We ran r2SCAN meta-GGA on the point defect Agᵢ in 4H-silicon carbide in #186 (spin magnetic moments of 1 and 0 μB in charge states 0 and -1, respectively, metastable in charge state 0) (remark: one charge is never the lowest (negative U)) and found that its configuration coordinate displacement ΔQ for the 0/-1 transition is 1.01 amu^½ Å and its maximum displacement of any atom between the q = 0 and q = -1 geometries is 0.09 angstrom.
When Os on Hf's site in monoclinic HfO2 in P21/c (net spin 1 μB at charge -3 and 0 μB at charge -4, in a metastable form at charge -3) is calculated with HISS (remark: one charge is never the lowest (negative U)), the configuration coordinate displacement ΔQ for the -3/-4 transition is 2.39 amu^½ Å and the maximum displacement of any atom between the q = -3 and q = -4 geometries is 0.14 angstrom.
We ran r2SCAN meta-GGA on a nearest-neighbor Ge_Si–Vac_Si pair in silicon-I (spin magnetic moments of 1 and 0 μB in charge states +1 and 0, respectively) (remark: the spin is unsure) and found that its configuration coordinate displacement ΔQ for the +1/0 transition is 5.55 amu^½ Å and its maximum displacement of any atom between the q = +1 and q = 0 geometries is 0.36 angstrom.
We ran r2SCAN meta-GGA on the point defect P_O in monoclinic IGZO in #10 (no cation disorder, O site with first shell of 2 Ga + 2 Zn at mean distance 2.03 Å, net spin moment 1 μB in charge state +2 and 0 μB in charge state +1) (remark: one charge is never the lowest (negative U)) and found that its configuration coordinate displacement ΔQ for the +2/+1 transition is 2.98 amu^½ Å and its maximum displacement of any atom between the q = +2 and q = +1 geometries is 0.13 angstrom.
We ran HSE06 hybrid DFT on the point defect Cr_Ga in monoclinic gallium oxide (6-fold O-coordinated Ga site, mean distance 2.00 Å, total magnetic moment 1 μB for q = +2 and 2 μB for q = +1, metastable configuration for q = +2) (remark: may be a broken-symmetry spin state) and found that its configuration coordinate displacement ΔQ for the +2/+1 transition is 2.45 amu^½ Å and its maximum displacement of any atom between the q = +2 and q = +1 geometries is 0.25 angstrom.
When the point defect Ptᵢ in beta-silicon nitride (spin magnetic moments of 1 and 0 μB in charge states +1 and 0, respectively) is calculated with HISS, the configuration coordinate displacement ΔQ for the +1/0 transition is 10.04 amu^½ Å and the maximum displacement of any atom between the q = +1 and q = 0 geometries is 0.69 angstrom.
When the point defect Ga_Si in alpha-quartz silica (spin magnetic moments of 2 and 1 μB in charge states +1 and 0, respectively, metastable in charge state 0) is calculated with r2SCAN meta-GGA (remark: one charge would lose its carrier to a band), the configuration coordinate displacement ΔQ for the +1/0 transition is 0.63 amu^½ Å and the maximum displacement of any atom between the q = +1 and q = 0 geometries is 0.03 angstrom.
We ran r2SCAN meta-GGA on Ru on Zr's site in monoclinic ZrO2 in P21/c (net spin 3 μB at charge +1 and 2 μB at charge 0) and found that its configuration coordinate displacement ΔQ for the +1/0 transition is 1.39 amu^½ Å and its maximum displacement of any atom between the q = +1 and q = 0 geometries is 0.14 angstrom.